DFT (r2SCAN) predicts that IrAg₂CuAl₄ intermetallic (space group P3m1, No. 156) (under biaxial strain of +1.5% in the (0001) plane, other dimensions fixed) has an avg. NN distance r_NN of 2.570 Å, a d_min(Cu–first shell) of 2.476 Å and a maximum first-shell bond length around copper of 2.922 Å. DFT (r2SCAN) predicts that ordered Mg₀.₂₅Cd₀.₂₅Zn₀.₅O (space group R3m, No. 160) (under biaxial strain of +3% in the (112̄0) plane, other dimensions fixed) has an avg. NN distance r_NN of 2.027 Å, a d_min(O–first shell) of 1.980 Å and a maximum first-shell bond length around oxygen of 2.264 Å. DFT (r2SCAN) predicts that the aluminum niobium oxide AlNbO₄ (space group Cmcm, No. 63) (fixed AlVO₄ cell) has an avg. NN distance r_NN of 1.832 Å and a ⟨d_NN⟩ (Nb site, 4-fold coordination) of 1.842 Å. DFT (r2SCAN) predicts that Ba₄Zn₃Al intermetallic (space group Pmm2, No. 25) (under +1.5% shear between [100] and [001]) has an avg. NN distance r_NN of 2.952 Å, a d_min(Zn–first shell) of 2.482 Å and a maximum first-shell bond length around zinc of 2.499 Å. DFT-PBEsol gives the barium vanadium manganese phosphide BaVMnP₂ (space group I4̄m2, No. 119) (under biaxial strain of -2.25% in the (001) plane, other dimensions fixed) an avg. NN distance r_NN of 2.494 Å, a d_min(Ba–first shell) of 3.208 Å and a maximum first-shell bond length around barium of 3.208 Å. DFT-PBEsol predicts that Pb2ZrTiO6 (space group Pmm2) (+1.5% biaxial strain in the (001) plane, other dimensions held) has an avg. NN distance r_NN of 2.044 Å, a d_min(Zr–first shell) of 1.972 Å and a maximum first-shell bond length around zirconium of 2.292 Å. hybrid DFT (HSE06) gives 4H-SiC (under +2.4% shear between [11̄00] and [0001]) an avg. NN distance r_NN of 1.874 Å, a d_min(C–first shell) of 1.872 Å and a maximum first-shell bond length around carbon of 1.891 Å. DFT (r2SCAN) gives the barium indium tin oxide BaIn₂SnO₆ (space group R3̄, No. 148) (fixed SrIn₂SnO₆ cell) an avg. NN distance r_NN of 2.132 Å and a ⟨d_NN⟩ (Ba site, 6-fold coordination) of 2.599 Å.